Within transition-state theory on rev-vdW-DF2//r2SCAN+rVV10, the reaction Hf(NMe2)4 → C8H23HfN4* + H* (by C-H scission; Hf(NMe2)4 = tetrakis(dimethylamido)hafnium) at a full inhibitor layer of (dimethylamino)dimethyl(3,3,3-trifluoropropyl)silane (bound by SiMe2(C2H4CF3)(NMe2) → SiC6H13NF3* + CH3*; 1.3 per nm²), less one molecule per cell, on bare W(110) (1.48 nm² cell, gas at 10 Pa) (remark: not checked against measurements; with estimated vibrations) is found to have a Arrhenius activation energy of the reaction from the adsorbed state (250 °C) of 0.37 eV, a log10 of the rate constant of the reaction from the adsorbed state in s⁻¹ (250 °C) of 9.5, a log10 of the reverse rate constant in s⁻¹ (250 °C) of 1.2 and a log10 of the reaction probability per collision (250 °C) of 0.0.
The reaction O-H* + Ir(MeCp)(chd) → O-Ir(MeCp)(chd·H)* (Ir(MeCp)(chd) = (1,3-cyclohexadiene)(methylcyclopentadienyl)iridium) on methylated amorphous SiO2 with 2.8 Si-CH3/nm² and 1.4 OH/nm² (model of SiOCH) (1.45 nm² surface unit cell) was studied in rev-vdW-DF2//r2SCAN+rVV10 (remark: r2SCAN+rVV10 missed its lab check on barriers; one patch of a glass that a learned potential made; the slab may have a lower form), where its activation barrier (from the adsorbed state) equals 1.32 eV and its transition-state energy (relative to the separated reactants) equals 0.63 eV.
Within transition-state theory on rev-vdW-DF2//r2SCAN+rVV10, iodoethane adsorbed on bare TiN(100) (1.16 nm² cell, gas at 10 Pa) (remark: not checked against measurements) is found to have a log10 of the equilibrium fractional coverage by the intact molecule, ignoring reactions (250 °C) of -7.1.
The reaction [C7H8N]* + HfCl4 → Cl* + [C7H8N]HfCl3 at a full inhibitor layer of p-toluidine (bound by toluidine + OH* → C7H8N* + H2O; 4.2 per nm²) on amorphous HfO2 film surface with an areal OH density of 6.7/nm² (lateral cell area 1.19 nm², under 10 Pa of gas) was studied in transition-state theory on rev-vdW-DF2//r2SCAN+rVV10 (remark: not checked against measurements; an unconfirmed saddle; one patch of a glass that a learned potential made; with estimated vibrations), where its Arrhenius activation energy of the reaction from the adsorbed state (250 °C) equals 1.29 eV, its log10 of the rate constant of the reaction from the adsorbed state in s⁻¹ (250 °C) equals -1.4, its log10 of the reverse rate constant in s⁻¹ (250 °C) equals 3.0 and its log10 of the reaction probability per collision (250 °C) equals -15.6.